Calculated properties

CHCN on the mixed hafnium/nitrogen-terminated HfN (100) surface by rev-vdW-DF2 (remark: the program warned about an electronic state) => minimum adsorbate–surface C–Hf distance 2.24 Å, minimum adsorbate–surface N–Hf distance 2.12 Å, d_C–H of the adsorbed species 1.09 Å, d_C–C of the adsorbed species 1.33 Å, d_C–N of the adsorbed species 1.22 Å
W(NtBu)2(NMe2)2 adsorbed on fluorinated monoclinic HfO2(-111), with 18.3 F per nm², not dissociated, surface concentration 0.57E14 cm-2 by r2SCAN+rVV10 (remark: the surface is metastable, as it has a lower form; a bond of the surface opens) => shortest C-Hf bond length between adsorbate and surface 2.81 Å, shortest N-Hf bond length between adsorbate and surface 2.13 Å, largest change in W-N bond length on adsorption 0.172 Å, largest change in C-N bond length on adsorption 0.085 Å